Simulation summary

| compound | space group | method | result |
|---|---|---|---|
| Nb5C2 | C2/c | r²SCAN | E_f -0.42 eV per atom |
| Ca3Cu2Al9 | Immm | r²SCAN | ρλ along the worst axis 24.8 ×10⁻¹⁶ Ω m² |
| Al2Mg2Y | I4/mmm | r²SCAN | calculated band gap 0.00 eV |
| C8H12BrNO3 | P1 | r2SCAN+rVV10 | elastic shear modulus 6.4 GPa; tensile modulus 16.1 GPa; Poisson's ratio (μ) 0.27; density 1.79 g/cm^3; B 11.5 GPa; universal anisotropy index A^U 1.2 |
| PoCl6F2 | P-1 | r2SCAN+rVV10 shifted to the HSE06 gap | calculated offset of the absorption onset above the band gap 0.41 eV; direct absorption onset at α = 10 μm⁻¹ 3.45 eV; α_dir(589 nm) 1.1 per μm; photovoltaic efficiency limit of a 0.5 μm film from direct optical transitions 15.7 % |
| Pd3NiHf3As4 | Pm | r²SCAN | ρλ along the worst axis 347 ×10⁻¹⁶ Ω m² |
| AlZn2Ni3 | P-3m1 | r²SCAN | occupation n_3d per Ni atom 9.0; centre of gravity of the occupied Ni 3d states with respect to the Fermi energy -2.03 eV; occupation n_3d per Zn atom 10; centre of gravity of the occupied Zn 3d states with respect to the Fermi energy -7.54 eV; occupation n_3p per Al atom 2.9; centre of gravity of the occupied Al 3p states with respect to the Fermi energy -4.28 eV |
| PtIrTi2 | P4/mmm | r²SCAN | Bader volume averaged over Ti sites 9.4 Å3; Bader volume averaged over Ir sites 20.9 Å3; Bader volume averaged over Pt sites 20.8 Å3 |